Simulation summary

PBEsol gives orthorhombic BaO6SrTi2 in Amm2, orthorhombic (remark: without LO-TO splitting) a top zone-centre optical mode of 715 1/cm.